pristine (0001) facet of β-phase Si3N4, Si atom (in C5H16NSi2; bonded to N and 2 C, and to N of the surface) of reacted SiMe3(NHSiMe3) (split into C5H16NSi2 (on N and Si) and CH3 (on Si)), at a coverage of 0.67/nm² by PBEsol ΔSCF on r²SCAN+rVV10 geometries (remark: its lab check passed, but had no case like this; the surface is metastable, as it has a lower form; other products may be lower) => core-level Si 2p3/2 binding energy (from the vacuum level of the adsorbate-free surface, calibrated to one measured line) 107.00 eV, core-level Si 2p3/2 binding-energy shift (relative to the substrate's own line) 0.27 eV